DFT results

* Fr2AgBiCl6 in Fm-3m: optB88-vdW mh* (harmonic average over directions) 0.443 m_0
* YSc2In3Te6 in C2/m: DFT-r2SCAN (remark: without LO-TO splitting) highest-frequency Γ mode without LO–TO splitting 219 cm-1
* ordered In0.25Al0.75Sb0.5P0.5 in P3m1: DFT-r2SCAN (remark: without LO-TO splitting) highest-frequency Γ mode without LO–TO splitting 437 cm-1
* TiZr2V in F-43m: PBEsol+SOC calculated bandgap 0.00 eV